First-principles data

Ga3Al3PSb5 (P3m1, trigonal), Zn dopant on an Al site (site 2 of 3), 1 in 9
functional: LDA
substitution energy E_sub: 0.44 eV

In2Fe2CSe (P4mm), Sb substituting for Se, 1 in 4
functional: PBEsol
substitution energy E_sub: 0.55 eV

WMoSi4 (Imma, orthorhombic), Ga dopant on a Si site (next to 3 Mo, 5 Si and 2 W), 1 in 24
functional: PBEsol
substitution energy E_sub: 0.63 eV

BaCuRuAs2 (I-4m2), Ca substituting for Ba, 1 in 5
functional: rSCAN
remark: doubtful: it includes the strain energy of another functional's geometry
substitution energy E_sub: 0.76 eV

Ca2Cu6P5 (Fmmm, orthorhombic), Cd dopant on a Ca site, 1 in 4
functional: PBEsol
remark: doubtful: it relaxed to a cell whose proportions differ from the given one's by over 8%
substitution energy E_sub: 3.39 eV

NbW3S2Se6 (P3m1), Br substituting for Se (site 1 of 6), 1 in 18
functional: PET-MAD-S 1.6 (machine-learned potential)
remark: doubtful: it includes the strain energy of another functional's geometry
substitution energy E_sub: 0.81 eV

Sn4P3 (R-3m, rhombohedral), As dopant on a P site (site 1 of 2), 1 in 12
functional: SCAN
remark: doubtful: it includes the strain energy of another functional's geometry
substitution energy E_sub: -0.04 eV

Hf4SSe6Te (Pm), P substituting for Se (site 4 of 6), 1 in 12
functional: optB88-vdW
remark: doubtful: it includes the strain energy of another functional's geometry
substitution energy E_sub: 1.69 eV